We ran phonons alone in r²SCAN, at 300 K on HfTi2N [Cmmm, #65] and found that its electronic mean free path ℓ at room temperature calculated with r²SCAN is 9.0 nm.
We ran phonons alone in r²SCAN, at 300 K on Ta4Ga2C [Pbam] and found that its electronic mean free path ℓ at room temperature calculated with r²SCAN is 4.4 nm.
When Hf2CN [R-3m, #166] is calculated with phonons alone in r²SCAN, at 300 K, the electronic mean free path ℓ at room temperature calculated with r²SCAN is 9.9 nm.
When Hf2TaSi2 [P4/mbm, #127] is calculated with phonons alone in r²SCAN, at 300 K, the electronic mean free path ℓ at room temperature calculated with r²SCAN is 13.3 nm.